Simulation summary

formula  method  shortest Ir–Al bond length between adsorbate and surface [Å]  shortest iridium-iridium bond from adsorbate to surface [Å]  Ir-Cl bond length of the adsorbed species [Å]
Al/Ir-terminated IrAl(110) with adsorbed IrCl  rev-vdW-DF2  2.36  2.64  2.21